[PET-OMat-S (machine-learned potential)] Al2 O9 Sr3 Zr1 [P-3m1, trigonal], Zn_Al center, 1 out of 4: substitution energy = 6.19 eV
[r2SCAN] RbCaH3 [Pm-3m], Y substituting for Ca, 1 in 8: substitution energy = 0.91 eV
[r2SCAN+SOC] Hf1 Rh9 Sc2 [P4/mmm, tetragonal], Zr_Sc center, 1 out of 8 (remark: doubtful: it includes the strain energy of another functional's geometry): substitution energy = -0.33 eV
[PBEsol] TlInBr3 [R3], Ga substituting for Tl (site 1 of 2), 1 in 6: substitution energy = 0.76 eV
[r2SCAN] C6 Cr23 [Fm-3m, cubic], Al_Cr center (4-fold site), 1 out of 23: substitution energy = -0.25 eV
[HSE06] BiInO3 (bismuth indate) [R3c, rhombohedral], Ti_Bi center, 1 out of 8: substitution energy = -3.68 eV
[PBEsol] MgAg2SnSe4 [I-4], Hg substituting for Ag (site 2 of 2), 1 in 8: substitution energy = 0.34 eV
[r2SCAN] Al2 In1 N6 Sc3 [Pmmm, orthorhombic], B_Al center, 1 out of 8: substitution energy = 2.76 eV
[OFR2] As1 In4 N3 [Pmm2, orthorhombic], Si_In center (next to 2 N), 1 out of 16 (remark: doubtful: it includes the strain energy of another functional's geometry): substitution energy = -0.52 eV
[PET-OMat-S (machine-learned potential)] K1 Pt1 Rb1 Te2 [Imm2, orthorhombic], Na_Rb center, 1 out of 8: substitution energy = 0.44 eV
[r2SCAN+rVV10] orthorhombic tungsten diphosphide, Au_W center, 1 out of 12 (remark: doubtful: it includes the strain energy of another functional's geometry): substitution energy = 3.60 eV
[r2SCAN] Co7 Ge6 Ti4 [Im-3m, cubic], Mn_Ti center, 1 out of 8 (remark: doubtful: it includes the strain energy of another functional's geometry): substitution energy = 1.59 eV
[PBEsol] Ni2 Sb1 Sn1 [Pmmn, orthorhombic], Al_Sb center, 1 out of 8: substitution energy = -0.05 eV
[r2SCAN] As2 Cu3 Fr3 [R-3m, rhombohedral], C_As center, 1 out of 8: substitution energy = 3.70 eV
[r2SCAN] Al2 Fe1 Mn1 Pt2 Ti2 [P-4m2, tetragonal], Ru_Fe center, 1 out of 4: substitution energy = -0.97 eV
[vdW-DF-C09] C2 Se1 Sn1 V4 [P-6m2, hexagonal], Si_C center, 1 out of 8 (remark: doubtful: it includes the strain energy of another functional's geometry): substitution energy = 2.26 eV